Calculated properties

crystal, space group, system, functional, remark, result
"hydroxylated monoclinic-phase HfO₂ (-111), OH site density 2.3 per nm² terminal plus 2.3 per nm² bridging", -, "reaction O-Hf(NEtMe)3* + H2O → O-Hf(NEtMe)2(OH)* + HNEtMe (co-reactant's ligand exchange; following O-H* + Hf(NEtMe)4 → O-Hf(NEtMe)3* + HNEtMe; the grafted Hf is bonded to two O of the surface), 1.31 nm² cell", HSE06-D3(BJ)//r2SCAN+rVV10, r2SCAN+rVV10 missed its lab check on barriers; a higher saddle may lie on the way; the barrier may be largely the molecule's release from another site, activation energy from the adsorbed state 1.25 eV; ΔE‡ measured from the infinitely separated reactants 0.02 eV; barrier for the back reaction of the adsorbed products 0.70 eV
cyclic surface species cyclo[CH₂CH₂CHCHCH] on the mixed aluminum/iridium-terminated IrAl(110) face, -, -, rev-vdW-DF2, -, Bader net charge Q_ads -0.29 e; adsorption-induced work function shift Δφ for a surface area of 1.02 nm² per adsorbate -0.77 eV; highest unscaled harmonic adsorbate frequency ω_max 3070 cm-1
"SiHCl(a) → SiCl(a) + H(a) on the Si-terminated (111) face of TiSi₂, Strukturbericht C54", -, -, RPBE//rev-vdW-DF2, not checked against measurements, energy of reaction with all species adsorbed separately 0.22 eV
complex of Mg-for-Ga and Hf-for-Ga substitutions at a (10-10)-plane 180° domain wall in the wurtzite phase of GaN, -, "the zigzag inversion boundary IDB*, charge 0, defect at (0.333, 0.667, 0) and (-0.667, -0.333, 0) of the non-polar parent's cell, one defect per 99 Å² of wall", PBEsol on r2SCAN+rVV10 geometries, not checked against measurements, "binding energy of the defect to the domain wall, positive for attraction 0.151 eV; abs(E_domain 1 − E_domain 2) of the defect 0.000 eV"
barium metatitanate, "P4mm, #99", "tetragonal perovskite structure, in shear on (001) along [010], other stresses relaxed", r2SCAN, "in r2SCAN the structure is unstable, or nearly so, even before it's strained", change in volume when sheared to 12.2% strain 4.2 %; change in volume when sheared to 13.1% strain 5.0 %; change in volume when sheared to 14% strain 5.7 %; change in volume when sheared to 15.8% strain 7.6 %; change in volume when sheared to 17.5% strain 9.8 %
beta-Si3N4, P63/m, "Nb on Si's site, net spin 1 μB at charge 0 and 2 μB at charge -1", HISS, such values missed their lab check, "classical (Franck-Condon) emission energy for radiative electron capture at charge 0 1.41 eV; E_abs for electron photoemission to the conduction band from q = -1 (vertical) 3.16 eV; vertical optical emission energy, defect to valence band, charge -1 before capture 3.47 eV; vertical photoionization energy for hole emission from charge state 0 5.22 eV"
NbOI₂ monolayer (NbOI₂ structure type), -, "at -4% biaxial strain, relaxed from a polar start", r2SCAN+rVV10, not checked against measurements; it has no polar well, lattice constant along the metal-oxygen chain axis 3.738 Å; lattice constant along the halogen-bridged axis 7.211 Å; thickness between the outermost atomic planes 4.66 Å; metal dimerization (long minus short metal-metal distance across the halogen bridges) 1.187 Å; 2D stress along the metal-oxygen chain axis (positive if tensile) -9.24 N/m; 2D stress along the halogen-bridged axis (positive if tensile) -3.47 N/m
H₂ dissociation (H₂* → 2 H*) on Ir(111) with 3.1 preadsorbed acac ligands per nm², -, "1.61 nm² cell, acac: acetylacetonate", harmonic transition-state theory on rev-vdW-DF2, "this method missed its lab check on clean surfaces' barriers; an adsorbed state may be short-lived; only a state on top of the layer, and a chemisorbed one may have been missed; it may split as it lands; the layer has a lower arrangement that the search missed; the search may have missed a lower arrangement of the layer; no saddle, as the path falls straight to the products", log10(k_f/s⁻¹) at 200 °C 11.4; log10(k_f/s⁻¹) at 300 °C 11.2; log10(k_f/s⁻¹) at 400 °C 11.1
amorphous In-Ga-Zn-O (In:Ga:Zn = 3:1:2), -, "O atom (bonded to 4 In at 2.09 to 2.19 Å), defect-free, quenched sample 4", r2SCAN, such values missed their lab check; a learned potential made the glass, nuclear quadrupole coupling constant C_Q of ¹⁷O 2.28 MHz; asymmetry η_Q of the quadrupole coupling tensor 0.40
clean Mo(110) surface, -, "reaction Si(nPr)(OMe)3 → SiC5H13O2* + CH2O* + H* (in which further bonds part too; Si(nPr)(OMe)3 = trimethoxy(propyl)silane), 1.12 nm² cell", rev-vdW-DF2//r2SCAN+rVV10, r2SCAN+rVV10 missed its lab check on barriers; the adsorbed molecule has a nearly broken bond, activation barrier from the adsorbed state 0.41 eV
diamond cubic elemental silicon, "Fd-3m, #227", "Se substitutional neighboring an As substitutional, charge +1, atom: Se with 3 Si at 2.39 Å, part of the defect", HSE06 ΔSCF on r2SCAN geometries, "such values missed their lab check, which had only other elements; one k-point can split like atoms by about 0.3 eV; less sure, as charge may have moved towards the hole", Se 3d core-level shift with respect to Se_Si in the 0 charge state 0.07 eV
polar orthorhombic (Pca21) Hf₀.₅Zr₀.₅O₂ with Gd on 6.25% of the cation sites and Ta on 6.25% of the cation sites, -, "stress-free, one quasi-random Hf14Zr14Gd2Ta2O64 cell, single domain, axis 1 the long one and 3 along the polarization as counted from fluorite", r2SCAN, not checked against measurements, piezoelectric modulus e33 -1.46 C/m²; piezoelectric modulus e31 -2.04 C/m²; piezoelectric modulus e32 -1.69 C/m²; piezoelectric modulus e15 -0.31 C/m²; piezoelectric modulus e24 0.71 C/m²